| Compound | System | Functional | Result |
|---|---|---|---|
| C11b MoSi$_{2}$ (112)[1$\bar{1}$0] symmetric tilt GB with Ti on Mo sites | 1.22 solute atoms/nm² | r²SCAN | minimum Ti-Si distance 2.57 angstrom; Q$_{Bader}$ of solute Ti 1.31 e; normal expansion relative to the clean grain boundary 0.02 angstrom |
| Ti substituting for Si at the (101) twin boundary in C54 TiSi$_{2}$ | 2.49 nm⁻² solute, setting a < b < c | r²SCAN | minimum Ti-Si distance 2.53 angstrom; shortest Ti–Ti interatomic distance 2.65 angstrom; Q$_{Bader}$ of solute Ti 0.99 e; normal expansion relative to the clean grain boundary 0.13 angstrom |